Calculated properties

Compound	Space group	Theory	Result
Ba$_{2}$AgSb	R3m, no. 160	DFT-LDA	harmonic average of the effective mass of holes over crystal directions 0.671 m₀; Hill-averaged shear modulus G$_{H}$ 10.17 GPa; Young's modulus (Voigt–Reuss–Hill average) 26.93 GPa; C$_{11}$ 39.18 GPa; C$_{12}$ 22.61 GPa
PtHgF6	R-3, rhombohedral	PET-OMat-S+D3(BJ) (machine-learned potential)	V/N 14 A^3/atom